[LAK] Na₂AgCl₃ (I4/mmm), (100) surface plane, 7.8 Å thick film: calculated smallest valence-to-conduction band gap at the same k-point = 3.052 eV
[PET-OMat-S (machine-learned potential)] Ca₄PtAu (P4/mmm): elastic stiffness constant C44 = 9.89 GPa, Poisson's ratio (Voigt–Reuss–Hill average) = 0.325, longitudinal wave velocity of the polycrystalline aggregate = 3.441 km s⁻¹, polycrystalline transverse sound velocity = 1.751 km s⁻¹, Debye temperature ΘD from the average sound velocity = 187.9 K
[hybrid DFT (HSE06)] Fe₃Co₂Pt₇Ni₂ (P4/mmm): density of states within about 0.4 eV of the Fermi energy = 0.406 states/eV per atom, spin polarization near the Fermi level = -49.07 %, largest local spin magnetic moment μ_spin = 3.552 Bohr magnetons
[GW (G0W0@r2SCAN)] YHBrI (P6₃mc): calculated maximum gap around the Fermi energy = 4.840 eV, calculated electronic gap between occupied and empty levels = 4.840 eV